{"compound": "4-layer WS2 with AbA BcB CaC AbA stacking", "system": "bottom-up stacking notation, uppercase anions", "method": "rev-vdW-DF2 with spin-orbit coupling", "remark": "not checked against measurements", "layer-resolved CBM weight (layer 1, numbered bottom to top) [%]": 36, "layer-resolved CBM weight (layer 2, numbered bottom to top) [%]": 41, "layer-resolved CBM weight (layer 3, numbered bottom to top) [%]": 19, "layer-resolved CBM weight (layer 4, numbered bottom to top) [%]": 4}